Simulation summary

We ran r²SCAN+rVV10 on a C atom (bonded to H, C and N, and to Si of the surface) of intact adsorbed pyridine on bare C54-TiSi2(001) (coverage 0.64 per nm²) (remark: the thin slab distorts; the surface is metastable, as it has a lower form) and found that its bonded C–H distance is 1.10 Å, its bond length d(C-C) is 1.49 Å, its bonded C–N distance is 1.49 Å, its C–Si bond length to the surface is 1.97 Å and its height relative to the topmost heavy atom of the surface before adsorption is 1.8 Å.